First-principles data

| compound | space group | system | theory | remark | electron affinity χ [eV] |
|---|---|---|---|---|---|
| Bi2Fe2Ga2O9 | Pbam | (010) surface, ending in Bi over 2 O and Ga, from the bulk band edges | r²SCAN+U | - | 3.47 |
| (11-20) rhombohedral BaTa2O3(PO4)2 surface | No. 166 | outermost layer half a plane of O, subsurface BaTa2O5P2, from the bulk band edges | HSE06 | - | 3.26 |
| (001) orthorhombic Sm(SeO3)Cl surface | No. 62 | outermost layer OCl, subsurface Se, from the bulk band edges | HSE06 | 4f levels left out | 2.20 |
| (001) orthorhombic PrGaO3 surface | - | outermost layer 2 O, subsurface O, from the bulk band edges | HSE06 | 4f levels left out | 1.88 |
| (311) cubic Zr-Au-In compound ZrAuIn surface | No. 216 | outermost layer half a plane of Au, subsurface Zr, from the bulk band edges | HSE06 | - | 3.20 |
| (10-13) hexagonal Sr3(BO3)As surface | No. 194 | outermost layer half a plane of As, subsurface SrO3, from the bulk band edges | r2SCAN | - | 1.55 |
| (001) monoclinic SrAg2MnV2O8 surface | No. 15 | outermost layer half a plane of SrO2, subsurface V, O, AgO, O, Mn, O, AgO, O, V, SrO2 and V, from the bulk band edges | r²SCAN+U | - | 2.67 |
| (001) tetragonal Ba2CrO3F surface | No. 129 | outermost layer F, subsurface Ba, from the bulk band edges | HSE06 | - | -1.04 |
| (101) chalcopyrite MgSiP2 surface | - | outermost layer half a plane of P, subsurface Mg, from the bulk band edges | r2SCAN | - | 3.46 |
| (010) double perovskite Y2CoRuO6 surface | - | outermost layer 2 O, subsurface Y, from the bulk band edges | r²SCAN+U | - | 4.20 |
| RbNa7Co2O6 | C2/m | (001) surface, ending in half a plane of Rb over NaO, from the bulk band edges | HSE06 | - | 0.16 |
| (110) cubic antiperovskite Ca3AsN surface | - | outermost layer half a plane of Ca, subsurface CaAsN, from the bulk band edges | r2SCAN | The ionisation energy lies outside the usual range, so it may be wrong | 0.65 |